Calculated properties

cubic MgRbCs<sub>2</sub>F<sub>6</sub> (space group Fm-3m, No. 225) was studied in r2SCAN, where its abs(C<sub>Q</sub>) for Rb equals 0.603 MHz, its position of the highest-frequency peak in the rubidium NQR spectrum equals 0.301 MHz, its principal component of the electric field gradient at the magnesium site equals 0.032 ×10²¹ V/m², its η<sub>Q</sub>(Mg) equals 0.00, its abs(C<sub>Q</sub>) for Mg equals 0.152 MHz and its position of the highest-frequency peak in the magnesium NQR spectrum equals 0.046 MHz.

monoclinic GaHgLiCl<sub>4</sub> (space group C2/m, No. 12) was studied in r²SCAN+rVV10, where its η<sub>Q</sub>(Li) equals 0.27, its principal component of the electric field gradient at the mercury site equals 1.80 ×10²¹ V/m² and its η<sub>Q</sub>(Hg) equals 0.30.

Zn vacancy in ilmenite-type ZnGeO3 (space group R-3) (in the growth that favours it most) was studied in r²SCAN with HSE06 band edges (remark: further charges may be stable), where its formation energy (charge +3, Fermi level at VBM) equals 1.36 eV.

Within r2SCAN, Co3B (space group Pnma) is found to have an energy of the lowest-lying plasmon of 22.32 eV.

orthorhombic Zn<sub>3</sub>Ir<sub>2</sub>Ba (space group Cmcm, No. 63) was studied in r2SCAN, where its abs(C<sub>Q</sub>) for Ir equals 743 MHz and its position of the highest-frequency peak in the iridium NQR spectrum equals 378 MHz.

cubic Al<sub>2</sub>Sc<sub>6</sub>N (space group Fm-3m, No. 225) was studied in r2SCAN, where its C<sub>V</sub>,m at 50 K equals 33.3 J/(mol K), its C<sub>V</sub>,m at 100 K equals 109.8 J/(mol K), its C<sub>V</sub>,m at 200 K equals 179.1 J/(mol K), its C<sub>V</sub>,m at 298 K equals 200.7 J/(mol K), its C<sub>V</sub>,m at 600 K equals 217.8 J/(mol K) and its C<sub>V</sub>,m at 1000 K equals 222.3 J/(mol K).

Within r2SCAN, the 197Au Mössbauer spectrum of Pd3AuZn8 (space group C2/m) is found to have a quadrupole splitting (QS) at the Au site of -1.80 mm/s, a principal component of the electric field gradient at the gold site of -16.9 ×10²¹ V/m² and a η<sub>Q</sub>(Au) of 0.01.

Within HSE06, Ag on Cd's site in rock-salt CdS (space group Fm-3m) is found to have a (+/0) donor level above the valence band of 0.44 eV, a (+/0) donor level below the conduction band of 0.80 eV, a (0/-) acceptor level above the valence band of 0.56 eV and a (0/-) acceptor level below the conduction band of 0.68 eV. Experimentally, CdS (P63mc) has a defect level above the valence band of 260 meV, or 0.26 eV (for Ag, acceptor).